Simulation summary

[EAM (force field)] AgCu2Au (P3m1), -2.4% biaxial strain in the (10-10) plane: mean atomic volume = 14.5 Å^3/atom
[PBE] Ti2CN (P-3m1, No. 164), +2.25% uniaxial deformation along [0001]: mean ε_trans = -0.363 %
[rigid-ion Morse (force field)] Mg3ZnO4 (Pm-3m, No. 221), +3.6% shear, axes [001] and [110]: E(ε) − E(0) = 4.165 meV/atom, stress in shear = 3.941 GPa
[rigid-ion Morse (force field)] MgZnO2 (P3m1, No. 156), P3m1 ordering, 12% unlike pairs: ΔE relative to the P3m1 ordered structure (25% unlike pairs) = 0.135 meV/atom
[PBE] FeCo6Pt7 (P4/mmm), -1.5% biaxial strain in the (001) plane: strain perpendicular to the (001) plane = 1.626 %
[LDA] SbGa2P2As (Imm2, No. 44): formation energy per atom = -0.05 eV atom⁻¹
[r2SCAN] TiReSi (P-62m, No. 189), +1% uniaxial deformation along [0001] (remark: without LO-TO splitting): highest-frequency Γ mode without LO–TO splitting = 481 cm-1
[PBE] Er2Fe3Al9 (Cmcm, No. 63) (remark: 4f levels left out): calculated band gap on the k-point mesh, which may exceed the true gap (0 if below 0.1 eV) = 0.00 eV
[PET-OMAD-S (machine-learned potential)] Sr2Cu3O5 (Immm, No. 71): mean atomic volume = 12.2 Å^3/atom
[PBE] fcc nickel, +0.75% biaxial strain parallel to (001): calculated density = 8.893 g/cm^3, average nearest-neighbour interatomic distance = 2.487 angstrom, minimum first-shell distance around Ni = 2.487 angstrom, distance from Ni to its farthest first-shell neighbor = 2.507 angstrom, strain perpendicular to the (001) plane = -0.855 %; vs observed: unstrained Ni (fcc, Fm-3m): density 8.9 g/cm³ (298 K)
[r2SCAN] Pb2HfSnO6 (P4/mmm, No. 123), lattice parameters set to Pb2TiSnO6 values: average nearest-neighbour interatomic distance = 2.165 angstrom, ⟨d⟩ from the Hf site to its 6 NNs = 2.011 angstrom
[PBEsol] LaTaN2O (Fmmm, No. 69), ε = +2% along [010], all other strain components zero: E(ε) − E(0) = 5.630 meV/atom, tension-positive uniaxial stress = 7.106 GPa